hybrid DFT (HSE06) predicts that Na₃Sc₂AlSe₆ (space group C2/m, no. 12) has a calculated minimum direct band gap of 2.68 eV, a calculated band gap with SOC of 2.00 eV and a calculated Eg^dir (with SOC) of 2.53 eV. hybrid DFT (HSE06) gives Cs2Er2PuS6 (space group C2/m) (remark: 4f levels left out) a calculated minimum direct band gap of 2.20 eV. hybrid DFT (HSE06) gives Sr₂Ru₃O₁₀ (space group P1̄, no. 2) a calculated minimum direct band gap of 1.63 eV. hybrid DFT (HSE06) predicts that CsCe(SeO₄)₂ (space group P3̄, no. 147) has a calculated minimum direct band gap of 3.97 eV. r2SCAN+rVV10 predicts that La₃AsS₆ (space group Cmc2₁, no. 36) has a calculated minimum direct band gap of 2.24 eV. hybrid DFT (HSE06) gives Li₃Fe(CO₃)(PO₄) (space group P2₁/m, no. 11) a calculated minimum direct band gap of 4.22 eV. hybrid DFT (HSE06) gives CaGaSbO₅ (space group C2/c, no. 15) a calculated minimum direct band gap of 4.35 eV, a calculated band gap with SOC of 4.35 eV and a calculated Eg^dir (with SOC) of 4.35 eV. DFT (r2SCAN) predicts that Mg₂HgF₆ (space group P3̄1m, no. 162) has a calculated minimum direct band gap of 4.29 eV and a calculated band gap with SOC of 3.49 eV. hybrid DFT (HSE06) gives Li₆Ge₂O₇ (space group P2₁/c, no. 14) a calculated minimum direct band gap of 5.91 eV and a calculated band gap with SOC of 5.91 eV. hybrid DFT (HSE06) predicts that BiScS₃ (space group R3c, no. 161) has a calculated minimum direct band gap of 2.45 eV, a calculated band gap with SOC of 1.61 eV and a calculated Eg^dir (with SOC) of 1.65 eV. hybrid DFT (HSE06) predicts that NaBa₂NpO₆ (space group Fm3̄m, no. 225) has a calculated minimum direct band gap of 3.15 eV, a calculated band gap with SOC of 2.77 eV and a calculated Eg^dir (with SOC) of 2.77 eV. hybrid DFT (HSE06) gives SnGeMoO₆ (space group P4₂nm, no. 102) a calculated minimum direct band gap of 1.99 eV. hybrid DFT (HSE06) gives CuNpBr6 (space group C2) a calculated minimum direct band gap of 1.66 eV. hybrid DFT (HSE06) gives CsC₂O₂ (space group C2/m, no. 12) a calculated minimum direct band gap of 4.32 eV and a calculated band gap with SOC of 4.21 eV. hybrid DFT (HSE06) predicts that K2MgGeTe4 (space group I-42m) has a calculated minimum direct band gap of 1.43 eV, a calculated band gap with SOC of 1.19 eV and a calculated Eg^dir (with SOC) of 1.41 eV. r2SCAN+rVV10 predicts that C₄H₁₂Cl₄S₂Zr (space group Cc, no. 9) has a calculated minimum direct band gap of 3.44 eV.